First-principles data

We ran PBE0 on the Si–Si complex (Si_La–Si_La) in hexagonal La2O3 (space group P-3m1, trigonal) and found that its transition level ε(+2/+3) measured from the VBM is 1.06 eV and its transition level ε(0/+2) measured from the VBM is 4.65 eV.